Computed values

We ran r²SCAN on Ir2RhW in Cmcm, No. 63 and found that its mean bond length at the Rh site for 12-fold coordination is 2.724 angstrom.

We ran r²SCAN on IrRh2W in Cmcm, No. 63 and found that its mean bond length at the Rh site for 12-fold coordination is 2.716 angstrom.

We ran r²SCAN on Y2Co2RhGe in C2/m and found that its mean bond length at the Rh site for 12-fold coordination is 2.817 angstrom and its mean bond length at the Co site for 12-fold coordination is 2.810 angstrom.

We ran GGA-PBEsol on Co2La2NiRh in C2/m, No. 12 and found that its mean bond length at the Rh site for 12-fold coordination is 2.803 angstrom and its mean bond length at the Co site for 12-fold coordination is 2.800 angstrom.